First-principles data

Compound & Space group & Functional & Remark & Energy of mixing from SnPbGe2Se4 and SnPbGe2S4 in the Pm structure [meV/atom] \\
\hline
SnPbGe2Se2S2 & Pm & optB86b-vdW & doubtful: it includes the strain energy of another functional's geometry & -10.66 \\